DFT-r2SCAN run on NiMo2WB3 [Cmcm] finished: real part of the dielectric function at 633 nm = 3.3, imaginary relative permittivity (2nk) at 633 nm = 28
DFT-r2SCAN run on MnTaHf [Imma] finished: real part of the dielectric function at 633 nm = 4.4, imaginary relative permittivity (2nk) at 633 nm = 31
DFT-r2SCAN run on ScY3Ca4Se8 [R-3m] finished: real part of the dielectric function at 633 nm = 0.07, imaginary relative permittivity (2nk) at 633 nm = 1.7
DFT-r2SCAN run on Rh2CaB2 [I4/mmm] finished: real part of the dielectric function at 633 nm = 3.6, imaginary relative permittivity (2nk) at 633 nm = 13